Computed values

| Formula | Space group | experiment | Method | Result |
|---|---|---|---|---|
| Al2Ni4MnSi | R-3m | - | r2SCAN | density 6.66 g/cm^3; E_compound − E_competing phases 65 meV/atom; cohesive energy 4.74 eV/atom; electronic DOS g(EF) 0.42 per eV per atom |
| FeAl | P213 | FeAl (Pm-3m): density 5.56 g/cm³ | revTPSS | density 5.49 g/cm^3; electronic DOS g(EF) 0.83 per eV per atom |
| GaAgSiS4 | I-4 | - | r2SCAN | density 3.58 g/cm^3; E_compound − E_competing phases 0 meV/atom; cohesive energy 3.86 eV/atom |
| BeHf2B3 | Fmmm | - | r2SCAN | density 10.49 g/cm^3; E_compound − E_competing phases 7 meV/atom; cohesive energy 6.73 eV/atom; electronic DOS g(EF) 0.20 per eV per atom |
| sulvanite-type TaCu3Te4 | - | - | r2SCAN | density 6.91 g/cm^3; E_compound − E_competing phases -92 meV/atom; cohesive energy 3.91 eV/atom |
| WTi3Mg2N6 | R3m | - | r2SCAN | density 6.58 g/cm^3; E_compound − E_competing phases 28 meV/atom; cohesive energy 6.02 eV/atom; electronic DOS g(EF) 0.21 per eV per atom |
| Ba6LaY(BO3)6 | R-3 | - | r2SCAN | density 4.93 g/cm^3; E_compound − E_competing phases -6 meV/atom; cohesive energy 6.54 eV/atom |
| Be2SiS4 | I-4 | - | r2SCAN | density 2.44 g/cm^3; E_compound − E_competing phases 56 meV/atom; cohesive energy 4.41 eV/atom |